Computed values

Task: estimate the HSE06 ΔSCF on r²SCAN+rVV10 geometries result for a C atom (in C8H14HfNO; bonded to H, 2 C and Hf; one of 5 alike) of the adsorbed product of the step O-Hf(C5H5)(NMe2)2* + MeOH → O-Hf(C5H5)(NMe2)(OMe)* + HNMe2 (earlier: HfCp(NMe2)3 binds at O-H and loses NMe2 as HNMe2) on α-cristobalite SiO2 (101) with silanol number αOH = 4.9 nm⁻² (single silanols) (adsorption density 0.61 nm⁻²) (remark: its lab check passed, but had no case like this; the product may have lower forms).
Answer: C 1s BE (vs. E_vac of the adsorbate-free surface, one-point calibration to experiment) 290.35 eV